First-principles data

tenorite (CuO) (temperature: 300) was studied in Boltzmann equation in r2SCAN+U (remark: without scattering by spins), where its directionally averaged κ<sub>L</sub> at 300 K (BTE, r2SCAN+U) equals 48.38 W/mK, its smallest eigenvalue of the κ<sub>lat</sub> tensor (r2SCAN+U, T = 300 K) equals 30.66 W/mK and its maximum-to-minimum directional phonon thermal conductivity ratio at 300 K from r²SCAN+U equals 2.2. When it is measured, the thermal conductivity is 13.5 W/(m K) (298 K).
CsNi2CoO6 [P-31m] (temperature: 300) was studied in Boltzmann equation in r2SCAN+U, where its directionally averaged κ<sub>L</sub> at 300 K (BTE, r2SCAN+U) equals 45.98 W/mK, its smallest eigenvalue of the κ<sub>lat</sub> tensor (r2SCAN+U, T = 300 K) equals 1.33 W/mK, its maximum-to-minimum directional phonon thermal conductivity ratio at 300 K from r²SCAN+U equals 51.2, its mean relative phonon linewidth at 300 K (r2SCAN+U) equals 0.7 % and its relative contribution of phonon coherences to the lattice thermal conductivity at 300 K (BTE, r2SCAN+U) equals 1.14 %.
MoO(OH) [No. 31] (temperature: 300) was studied in Boltzmann equation in r2SCAN+U (remark: without scattering by spins), where its directionally averaged κ<sub>L</sub> at 300 K (BTE, r2SCAN+U) equals 36.21 W/mK, its smallest eigenvalue of the κ<sub>lat</sub> tensor (r2SCAN+U, T = 300 K) equals 34.2 W/mK and its ratio of maximum to minimum directional lattice thermal conductivity at 300 K from the Boltzmann transport equation with r2SCAN+U equals 1.12.
orthorhombic WO2 [Pnma] (temperature: 300, grain: 50) was studied in Boltzmann equation in r2SCAN+U, where its directionally averaged κ<sub>L</sub> at 300 K (BTE, r2SCAN+U) equals 27.64 W/mK, its lowest directional κ<sub>L</sub> at 300 K (r2SCAN+U, phonon BTE) equals 20.62 W/mK, its ratio of maximum to minimum directional lattice thermal conductivity at 300 K from the Boltzmann transport equation with r2SCAN+U equals 1.60, its average phonon linewidth-to-frequency ratio at 300 K from the Boltzmann transport equation with r2SCAN+U equals 0.50 %, its relative contribution of phonon coherences to the lattice thermal conductivity at 300 K (BTE, r2SCAN+U) equals 0.87 % and its mean phonon thermal conductivity κ<sub>ph</sub> at 300 K and 50 nm grain size calculated using r2SCAN with a Hubbard U correction equals 7.9 W/mK.
Within Boltzmann equation in r2SCAN+U, VO(AsO<sub>4</sub>) [No. 5] (temperature: 300) is found to have a directionally averaged κ<sub>L</sub> at 300 K (BTE, r2SCAN+U) of 5.41 W/mK, a smallest eigenvalue of the κ<sub>lat</sub> tensor (r2SCAN+U, T = 300 K) of 2.08 W/mK, a maximum-to-minimum directional phonon thermal conductivity ratio at 300 K from r²SCAN+U of 3.5, a mean relative phonon linewidth at 300 K (r2SCAN+U) of 1.6 % and a relative contribution of phonon coherences to the lattice thermal conductivity at 300 K (BTE, r2SCAN+U) of 8.41 %.
Within Boltzmann equation in r2SCAN+U, Mo<sub>2</sub>Si<sub>2</sub>O<sub>7</sub> [No. 12] (temperature: 300) (remark: without scattering by spins) is found to have a directionally averaged κ<sub>L</sub> at 300 K (BTE, r2SCAN+U) of 14.83 W/mK, a smallest eigenvalue of the κ<sub>lat</sub> tensor (r2SCAN+U, T = 300 K) of 13.2 W/mK and a ratio of maximum to minimum directional lattice thermal conductivity at 300 K from the Boltzmann transport equation with r2SCAN+U of 1.29.
Within Boltzmann equation in r2SCAN+U+rVV10, Co<sub>7</sub>Si<sub>6</sub>O<sub>12</sub>Cl<sub>14</sub> [No. 147] (temperature: 300) (remark: without scattering by spins) is found to have a directionally averaged κ<sub>L</sub> at 300 K (BTE, r2SCAN+U) of 9.75 W/mK, a lowest directional κ<sub>L</sub> at 300 K (r2SCAN+U, phonon BTE) of 0.60 W/mK and a lattice thermal conductivity anisotropy ratio κ<sub>max</sub>/κ<sub>min</sub> at 300 K (dispersion-corrected r2SCAN+U) of 24.
Within Boltzmann equation in r2SCAN+U, Fe3Ge2O8 [Pnnm] (temperature: 300) (remark: without scattering by spins) is found to have a directionally averaged κ<sub>L</sub> at 300 K (BTE, r2SCAN+U) of 8.05 W/mK, a smallest eigenvalue of the κ<sub>lat</sub> tensor (r2SCAN+U, T = 300 K) of 3.51 W/mK and a maximum-to-minimum directional phonon thermal conductivity ratio at 300 K from r²SCAN+U of 4.8.
LiCuO<sub>2</sub> [No. 12] (temperature: 300) was studied in Boltzmann equation in r2SCAN+U, where its directionally averaged κ<sub>L</sub> at 300 K (BTE, r2SCAN+U) equals 15.41 W/mK, its smallest eigenvalue of the κ<sub>lat</sub> tensor (r2SCAN+U, T = 300 K) equals 5.75 W/mK, its maximum-to-minimum directional phonon thermal conductivity ratio at 300 K from r²SCAN+U equals 5.7, its mean relative phonon linewidth at 300 K (r2SCAN+U) equals 3.6 % and its relative contribution of phonon coherences to the lattice thermal conductivity at 300 K (BTE, r2SCAN+U) equals 2.05 %.
delafossite AgCoO<sub>2</sub> [No. 166] (temperature: 300) was studied in Boltzmann equation in r2SCAN+U, where its directionally averaged κ<sub>L</sub> at 300 K (BTE, r2SCAN+U) equals 79.08 W/mK, its smallest eigenvalue of the κ<sub>lat</sub> tensor (r2SCAN+U, T = 300 K) equals 42.09 W/mK, its maximum-to-minimum directional phonon thermal conductivity ratio at 300 K from r²SCAN+U equals 2.3, its mean relative phonon linewidth at 300 K (r2SCAN+U) equals 0.4 % and its relative contribution of phonon coherences to the lattice thermal conductivity at 300 K (BTE, r2SCAN+U) equals 0.00 %.
CsCuO [Cmcm] (temperature: 300) was studied in Boltzmann equation in r2SCAN+U, where its directionally averaged κ<sub>L</sub> at 300 K (BTE, r2SCAN+U) equals 1.38 W/mK, its lowest directional κ<sub>L</sub> at 300 K (r2SCAN+U, phonon BTE) equals 0.77 W/mK, its ratio of maximum to minimum directional lattice thermal conductivity at 300 K from the Boltzmann transport equation with r2SCAN+U equals 2.92, its average phonon linewidth-to-frequency ratio at 300 K from the Boltzmann transport equation with r2SCAN+U equals 5.62 % and its relative contribution of phonon coherences to the lattice thermal conductivity at 300 K (BTE, r2SCAN+U) equals 8.06 %.
Within Boltzmann equation in r2SCAN+U+rVV10, VO(SO<sub>4</sub>) [No. 75] (temperature: 300) (remark: without scattering by spins) is found to have a directionally averaged κ<sub>L</sub> at 300 K (BTE, r2SCAN+U) of 10.56 W/mK, a smallest eigenvalue of the κ<sub>lat</sub> tensor (r2SCAN+U, T = 300 K) of 6.05 W/mK and a maximum-to-minimum directional phonon thermal conductivity ratio at 300 K from r²SCAN+U of 2.1.